At the DFT-r2SCAN level, LiMgSc₆Zr₄N₁₂ (Fmm2) shows a magnetic moment of 0.00 μB per atom. According to r2SCAN+rVV10, Na₂MgSnS₄ (P2/m) has a magnetic moment of 0.00 μB per atom. According to DFT-HSE06, Ag2CuSbSe4 (I-42m) has a magnetic moment of 0.00 μB per atom. At the r2SCAN+rVV10 level, Cd₂InAsS₂ (Cmc2₁) shows a magnetic moment of 0.00 μB per atom. At the DFT-HSE06 level, CuHgInTe3 (P21) shows a magnetic moment of 0.00 μB per atom. According to DFT-HSE06, B₂AsP (P4̄m2) has a magnetic moment of 0.00 μB per atom. At the DFT-r2SCAN level, Ta₂Mo₄C₃N₃ (P6̄2m) shows a magnetic moment of 0.00 μB per atom. According to DFT-r2SCAN, Ge₃SeS₂ (P3m1) has a magnetic moment of 0.00 μB per atom. According to DFT-r2SCAN, BaSnIr₂O₆ (C2/m) has a magnetic moment of 0.00 μB per atom. According to DFT-r2SCAN, Ag₄SO₄ (I4̄2m) has a magnetic moment of 0.00 μB per atom. At the r2SCAN+rVV10 level, Ca₂TeSe (R3̄m) shows a magnetic moment of 0.00 μB per atom. According to DFT-PBEsol, Ti₂GaC (R3̄m) has a magnetic moment of 0.00 μB per atom. According to DFT-r2SCAN, Ta₄RuC₄ (I4/m) has a magnetic moment of 0.00 μB per atom. At the r2SCAN+rVV10 level, Rb2ThSe3 (C2/m) shows a magnetic moment of 0.00 μB per atom. At the optB86b-vdW level, YSbTe₄ (P4mm) shows a magnetic moment of 0.00 μB per atom. At the r2SCAN+rVV10 level, TmInN₂ (R3̄m) (remark: 4f moments left out) shows a magnetic moment of 0.00 μB per atom.